Computed values

With DFT (r2SCAN), we obtain for LaUPu2O8 [Pmmm] a formation enthalpy of -3.64 eV per atom.
Calculations on Ca(BC4N4)2·3H2O [No. 2] with r2SCAN+rVV10 yield a formation enthalpy of -0.34 eV per atom.
Calculations on La5Mg24 [I-43m] with DFT (r2SCAN) yield a formation enthalpy of -0.05 eV per atom.
With DFT (r2SCAN), we obtain for Ga2Ru2Mg [No. 127] a formation enthalpy of -0.27 eV per atom.